Simulation summary

## aqueous cleavage of the Si-N bond of Si(NH2)2(OH)-NHSiH3 (a cluster model of silicon nitride) by HO2⁻ (keeping its O-O bond), plus 3 explicit H2O, etchant conc. 1 M, proceeding associatively
PBE0-D3(BJ)/SMD//B3LYP-D4 results
remark: this method missed its lab check; the change with temperature is unreliable; ωB97M-V's Si-N barriers are far below those from measured etch rates
lg(k/s⁻¹) per bond from Eyring theory at 80 °C and c(etchant) = 1 mol/L: 4.6

## the reaction Co(CO)3(NO)(g) + Al(CH3)3(g) → CoAl(s) + HCN(g) + 4 CO(g) + 5/2 H2(g) + CH3(g)
rev-vdW-DF2 results
remark: this method missed its lab check, putting depositions too far uphill
reaction energy (electronic): 4.85 eV
ΔG at 200 °C with each gas at 1 bar: 0.21 eV
ΔG at 300 °C with each gas at 1 bar: -0.61 eV
ΔG at 400 °C with each gas at 1 bar: -1.42 eV

## gas-phase dissociative ionization e⁻ + LaH(NHMe)2 → LaH(NHMe) + NHMe⁺ (rearranged) + 2 e⁻
CCSD(T)//ωB97X-D3(BJ) results
remark: not checked against measurements
thermochemical reaction threshold ΔE(0 K): 9.75 eV

## wurtzite-type AlN with calcium substituted on 4.17% and hafnium on 4.17% of the cation sites, zero pressure, one Al<sub>44</sub>Ca<sub>2</sub>Hf<sub>2</sub>N<sub>48</sub> SQS, single-domain state
r2SCAN+rVV10 results
remark: not checked against measurements
stiffness matrix element C11: 366 GPa
stiffness matrix element C12: 141 GPa
stiffness matrix element C13: 116 GPa
stiffness matrix element C33: 327 GPa
stiffness matrix element C44: 111 GPa

## electron-attachment-induced cleavage of vapor-phase GaHCl into neutral GaH and the atomic chlorine anion
r2SCAN-D4//ωB97X-D3(BJ) results
remark: not checked against measurements
thermochemical reaction threshold ΔE(0 K): -0.39 eV

## BaCdGe in P6<sub>3</sub>/mmc, relaxed using the r2SCAN functional
HSE06 + Boltzmann transport with a constant mean free path results
remark: the same calculation in r2SCAN missed its lab check; its Fermi surface is small, so slight doping could change this greatly; the mean Hall coefficient's sign depends on the scattering that is assumed; so anisotropic that a polycrystal's value can lie far from the mean
normal Hall coefficient at 295 K (low field along a, negative for n-type conduction): -133 ×10⁻¹⁰ m³/C
ordinary part of the weak-field Hall coefficient at 295 K for H//c (R<sub>H</sub> < 0 if electron-like): 194 ×10⁻¹⁰ m³/C
ordinary Hall coefficient R<sub>0</sub> in the weak-field limit at 295 K, averaged over directions (negative for electron-like carriers): -23.9 ×10⁻¹⁰ m³/C

## Ga_i in a-SiCN:H ([H] = 21 at.%), for q = 0, averaged over cells with only the lowest-energy site of each counted
HSE06 on r2SCAN geometries results
remark: not checked against measurements; the glass is a bond-switching model; the guest binds to a flaw of the glass in some cells; the glass settled further in some cells
E<sub>sol</sub> (ref. free Ga atom): -2.45 eV

## SiCl<sub>4</sub> on the wurtzite ZnO(10-10) facet, hydroxylated with 3.0 terminal and 3.0 bridging OH per nm² and carrying 3.0 H<sub>2</sub>O per nm², molecular adsorption, coverage 0.75 nm⁻²
r2SCAN+rVV10 results
remark: not checked against measurements; partly dissociated, with a bond stretched by over 18%; at best metastable, as a reacted form is lower in r2SCAN+rVV10; a bond of the surface opens
adsorption energy (negative if bound): -0.87 eV

## otherwise H-passivated (11-20) surface of 4H-SiC, gain peak (mostly the Si-H stretch of SiH3 bonded to C; the higher in wavenumber of 2 such) in the infrared difference spectrum (after less before, reacting groups only, field normal to the surface, 20 cm-1 line width) of the step SiH4(g) → SiH3* + H* (at two bonded surface atoms (bare Si and bare C)), 1.1 nm² supercell
r2SCAN+rVV10 results
remark: the product may have lower forms
band position (harmonic approximation): 2275 1/cm

## AlCuY in P-62m, relaxed using the r2SCAN functional
LAK + Boltzmann transport with a constant relaxation time results
remark: the same calculation in r2SCAN missed its lab check on Hall coefficients for a constant mean free path
normal Hall coefficient at 295 K (low field along a, negative for n-type conduction): 1.74 ×10⁻¹⁰ m³/C
ordinary part of the weak-field Hall coefficient at 295 K for H//c (R<sub>H</sub> < 0 if electron-like): 5.28 ×10⁻¹⁰ m³/C
ordinary Hall coefficient R<sub>0</sub> in the weak-field limit at 295 K, averaged over directions (negative for electron-like carriers): 2.92 ×10⁻¹⁰ m³/C

## TiO<sub>2</sub> in the rutile structure with Y on 2 of the Ti sites and 1 O site left vacant in 8 formula units, lowest-energy arrangement identified, coherent (110) epitaxial film on RuO<sub>2</sub>, Cm, a ≤ b in the ideal rutile setting, single-domain constant-strain response at 0 K
PBEsol results
remark: the same calculation in r2SCAN+rVV10 missed its lab check; the rutile cell is partly reconstructed; for one orientation of the dopants; the cell is polar, so this may be a frozen ferroelectric's response; undoped rutile TiO2 comes out much too soft
mean zero-frequency dielectric permittivity ε(0): 32.5
out-of-plane static dielectric constant: 12.8
static dielectric tensor component ε<sub>aa</sub>: 22.1
static dielectric constant along b: 29.4
c-axis static dielectric constant: 45.9

## bare Ru(0001) vs. methylated a-SiO<sub>2</sub> as a SiOCH model (2.8 nm⁻² Si-CH<sub>3</sub>, 1.4 nm⁻² OH), initial uptake of (benzene)(1,3-cyclohexadiene)ruthenium after the inhibitor (dimethylamino)trimethylsilane (100 Pa; a full layer wherever it stays), 10 Pa precursor partial pressure
transition-state theory on r2SCAN+rVV10 (no better than guessing on published processes) results
remark: this method missed its lab check on sticking probabilities; first steps on ideal surfaces, not a film's selectivity; one patch of a glass that a learned potential made; the limits are for a further step that takes 1 s or no time; the slab may have a lower form; this approach missed its lab check on selectivity; uptake on Ru(0001) may be too high; uptake on SiOCH may be too low
minimum log10 ratio of the uptake rate on Ru(0001) to that on SiOCH at 250 °C: 17.1
minimum log10 ratio of the uptake rate on Ru(0001) to that on SiOCH at 350 °C: 15.1
upper end of the range of log10(rate on Ru(0001) / rate on SiOCH) for uptake at 250 °C: 19.8
upper end of the range of log10(rate on Ru(0001) / rate on SiOCH) for uptake at 350 °C: 19.5

## single gas-phase pair of neutral Zr and Rh atoms, lowest state found, impact parameter b = 0, vs. E<sub>cm</sub>
scalar-relativistic CCSD(T) results
remark: not checked against measurements
turning-point distance for a collision energy of 1000 eV: 0.675 Å
turning-point distance for a collision energy of 3000 eV: 0.4781 Å

## first transition state in the aqueous cleavage of the Si-N bond of Si(NH2)2F-NHSiH3 (a cluster model of silicon nitride) by HF with acetic acid, 3 further explicit waters, etchant at 1 mol/L, its parts already together, associative path; at this point: Si-F forms
ωB97M-V/SMD//B3LYP-D4 results
Wiberg bond order between the central Si and the leaving N: 0.82
net atomic charge of the silicon centre from intrinsic atomic orbitals: 1.87 e
net atomic charge of the leaving N from IAO population analysis: -1.20 e
forming-bond Si–F Wiberg index: 0.10

## interstitial O at the coincidence interface of tetragonal MoSi2(110) with two sheets of graphene, one solute per 0.71 nm² of interface, 4:13 surface-cell match, rotation angle 13.9°, graphene under 2.1% and 1.8% in-plane strain
rev-vdW-DF2 results
remark: not checked against measurements; an idealized interface, with no sites tried inside the graphene
most negative segregation energy from an interstitial site in bulk MoSi<sub>2</sub> (negative if segregation is favoured): -3.95 eV

## Al<sub>2</sub>Ca in Fd-3m, V<sub>Al</sub>
PBEsol + dilute-defect thermodynamics results
remark: the same calculation in r2SCAN missed its lab check on diffusion in compounds
effective defect formation energy E<sub>f</sub>,eff from the local Arrhenius slope of concentration at 300 °C, stoichiometric compound: 1.30 eV
apparent defect formation energy at 300 °C, 0.2 at.% excess Al: 1.75 eV
apparent defect formation energy at 300 °C, 0.2 at.% excess Ca: 0.76 eV

## antiparallel bilayer of CdI2-type PbCl2 on InSe in AbbA AcB stacking, stacking listed bottom to top, anions in uppercase, layers strained to a common in-plane lattice constant
LDA results
remark: not checked against measurements
relative energy ΔE referenced to AbbA BaC stacking: 64.43 meV per unit cell
perpendicular distance between facing atomic planes of neighbouring layers: 3.590 Å
electrostatic potential of the top vacuum region relative to the bottom one: 23.9 mV

## a-In-Zn-O (cation ratio In:Zn = 1:3), O atom (bonded to 1 In and 3 Zn; 2.95 Å from the defect) at an O vacancy holding one H (charge -1; as H on metal; the missing O was bonded to 4 Zn; nearest metals Zn at 1.3 Å, Zn at 1.7 Å, Zn at 1.7 Å, Zn at 2.8 Å and In at 3.3 Å)
HSE06 on r2SCAN geometries results
remark: such values missed their lab check; a learned potential made the glass; it may ionize in a larger cell; metals trap two of the electrons, and in HSE06 such forms are almost never as stable as charge +1; includes a lasting rearrangement of the glass
¹⁷O quadrupolar coupling constant C_Q: -1.52 MHz

## GaP (gallium phosphide), F<sub>P</sub>, charge q = 0, off-site relaxation of F, quasi-interstitial beside the vacant site
r2SCAN + T-matrix and Boltzmann transport results
remark: this method missed its lab check
concentration of defects at which the phonon thermal conductivity at 300 K falls by 10%: 1.6e+18 per cm³
concentration of defects at which the phonon thermal conductivity at 300 K falls by 50%: 2.7e+19 per cm³

## CH<sub>2</sub>CH(ads) → CH<sub>2</sub>(ads) + CH(ads) on Ru(10-15)
r2SCAN+rVV10//rev-vdW-DF2 results
remark: not checked against measurements
reaction energy for separately adsorbed reactants and products: -0.46 eV

## the gas-phase dissociative electron attachment e⁻ + NiHCl → NiCl⁻ + H
B2GP-PLYP-D3(BJ)//ωB97X-D3(BJ) results
remark: not checked against measurements; a ground state's spin is unsure
thermochemical reaction threshold ΔE(0 K): 1.21 eV

## tetragonal perovskite PTO
PBEsol results
remark: the same calculation in r2SCAN+rVV10 missed its lab check; functionals give different forms of the perovskite cell; the cell is polar, so this may be a frozen ferroelectric's response
static dielectric constant ε<sub>0</sub> (at 0 K): 61.8

## reaction 8 Al(CH3CH(CH2)CH3)3(g) + RuCl2(CO)3(g) → RuAl6(s) + 2 AlCl(g) + 12 CH3CH(CH3)CH3(g) + 12 CH3C(CH2)CH3(g) + 3 CO(g)
rev-vdW-DF2 results
remark: this method missed its lab check, putting depositions too far uphill
reaction energy (electronic): 0.60 eV
ΔG at 200 °C with each gas at 1 bar: -14.49 eV
ΔG at 300 °C with each gas at 1 bar: -17.44 eV
ΔG at 400 °C with each gas at 1 bar: -20.34 eV

## La-for-Hf substitution in the TiN(001)/a-HfO<sub>2</sub>/TiN(001) stack (excess O: 5.2 nm⁻²), 2.9 Å from the outermost electrode layer at interface 1, site with 1 N + 7 O nearest neighbours, areal density 8.6×10¹³ cm⁻²
LAK results
remark: one site in one model; includes a wider rearrangement of the stack; only its sign was checked against measurements
Δφ<sub>bn</sub> (positive if EWF rises): -0.15 eV